Calculated properties

Within GGA-PBEsol, orthorhombic GeSiO4 (Cmmm) ((001) biaxial strain, ε = +1.6%) is found to have a volume per atom of 8.8 Å3/atom.
Within r²SCAN, hexagonal SnCdCa (P-62m) is found to have an electronic density of states near the Fermi level (within about 0.2 eV) of 0.081 states/eV per atom.